Simulation summary

Crystal & Symmetry & Case & Theory & Ionization potential [eV] \\
\hline
orthorhombic Gd2GeO5(100) surface & No. 62 & outermost layer Ge, subsurface O, a half-occupied layer of O, a half-occupied layer of O and Gd, from the bulk band edges & HSE & 6.89 \\
monoclinic Sr2RhF8(110) surface & No. 12 & outermost layer F, subsurface Sr, from the bulk band edges & r²SCAN & 6.43 \\